Calculated properties

In$_3$GaSe$_3$S (P3m1, #156), -1.2% biaxial strain in the (0001) plane; PBE+D3(BJ); ε$_{zz}$ (z normal to the (0001) plane): 0.859 %
Ga$_2$TeSe (P3m1, #156), +0.8% biaxial strain in the (0001) plane; r2SCAN+D3(BJ); ε$_{zz}$ (z normal to the (0001) plane): -0.558 %
CrMoN$_2$ (P3m1, #156), -1.5% biaxial strain in the (0001) plane; GGA-PBEsol; ε$_{zz}$ (z normal to the (0001) plane): 0.767 %
Pb2SnI6 (P-3m1), -1.5% biaxial strain in the (0001) plane; rVV10; ε$_{zz}$ (z normal to the (0001) plane): 1.613 %
Pd$_3$CoSe$_2$Te$_2$ (P3m1, #156), +2.4% biaxial strain in the (0001) plane; GGA-PBE; ε$_{zz}$ (z normal to the (0001) plane): -2.550 %
BN (P$\bar{6}$m2, #187), +4.5% biaxial strain in the (0001) plane; r2SCAN+rVV10; ε$_{zz}$ (z normal to the (0001) plane): 0.100 %
In2PAs (R3m), +2.4% biaxial strain in the (0001) plane; GGA-PBE; ε$_{zz}$ (z normal to the (0001) plane): -1.309 %
TaPbS$_2$ (P6$_3$/mmc, #194), -0.8% biaxial strain in the (0001) plane; GGA-PBE; ε$_{zz}$ (z normal to the (0001) plane): 0.296 %